Computed values

When LiBaNpN3 (Cmcm) is calculated with r²SCAN, the volume is 14.8 Å³/atom.

When Cl1 Er2 H2 I3 (P3m1, No. 156) is calculated with r²SCAN+rVV10, the volume is 24.0 Å³/atom.